Crystal  System  Functional  Remark  Sb 3d5/2 core-level binding energy (CLBE, Fermi-level reference, aligned to one measured peak) [eV]
bare Cu(111) surface  Sb atom (in H2Sb; bonded to 2 H, and to 3 Cu of the surface) of reacted SbH3 (split into H2Sb (on Cu) and H (on Cu)), surface coverage 1.14 nm⁻²  r2SCAN ΔSCF on r2SCAN+rVV10 geometries  its lab check passed, but had no case like this; its calibration, in a metal, may not carry over; other products may be lower  528.10